Calculated properties

[DFT (PBEsol)] CoNi5 (P4/mmm): frequency of the lowest Γ-point optical mode (negative values denote imaginary frequencies) = 116.0 cm^-1
[DFT (PBEsol)] NbRu5 (Cmmm): frequency of the lowest Γ-point optical mode (negative values denote imaginary frequencies) = 122.4 cm^-1
[DFT (PBEsol)] Ca2LaZn3 (P4/mmm): frequency of the lowest Γ-point optical mode (negative values denote imaginary frequencies) = 70.56 cm^-1
[DFT (PBEsol)] TiCuSn4 (P4/mcc): frequency of the lowest Γ-point optical mode (negative values denote imaginary frequencies) = 61.15 cm^-1
[PET-MAD-S 1.6+D3(BJ) (machine-learned potential)] Mg2BrI3 (Pm): frequency of the lowest Γ-point optical mode (negative values denote imaginary frequencies) = 67.12 cm^-1
[PET-OMat-S (machine-learned potential)] Co4NiCu2 (R-3m): frequency of the lowest Γ-point optical mode (negative values denote imaginary frequencies) = 57.92 cm^-1
[PET-OMat-S (machine-learned potential)] IrAl6Si2 (P-62m): frequency of the lowest Γ-point optical mode (negative values denote imaginary frequencies) = 23.70 cm^-1
[rVV10] Ga4SeS3 (C2/m): frequency of the lowest Γ-point optical mode (negative values denote imaginary frequencies) = 49.68 cm^-1
[PET-OMAD-S (machine-learned potential)] Ag2ZnGeS4 (Pmn21): frequency of the lowest Γ-point optical mode (negative values denote imaginary frequencies) = 34.82 cm^-1
[DFT (PBEsol)] Nb4AlSiC2 (P-6m2): frequency of the lowest Γ-point optical mode (negative values denote imaginary frequencies) = 96.31 cm^-1
[DFT (PBEsol)] CaFeIrP2 (I-4m2): frequency of the lowest Γ-point optical mode (negative values denote imaginary frequencies) = 144.9 cm^-1
[DFT (PBEsol)] Y4Ag2ZnAl (R-3m): frequency of the lowest Γ-point optical mode (negative values denote imaginary frequencies) = 54.67 cm^-1